Calculated properties

Q: What does HSE06 hybrid DFT give for V_Ga near the a-Al2O3/a-InGa3Zn2O8 interface (in the amorphous InGa3Zn2O8, 2.2 Å away from interface 1) (remark: one site in one model; a metastable level; the glass itself may hold the carrier; the defect moves or rebonds away from this site; includes a wider rearrangement of the stack; this method missed its lab check)?
A: The E_t − E_v (-1/-2), a-InGa3Zn2O8 is 2.10 eV.

Task: estimate the HSE06 hybrid DFT result for O vacancy with added N near the amorphous HfO2/amorphous InGa3Zn2O8 interface (in the amorphous InGa3Zn2O8, 2.5 Å away from interface 1) (remark: one site in one model; the glass itself may hold the carrier; includes a wider rearrangement of the stack; this method missed its lab check).
Answer: E_t − E_v (+1/0), a-InGa3Zn2O8 2.31 eV and E_t − E_v (0/-1), a-InGa3Zn2O8 2.52 eV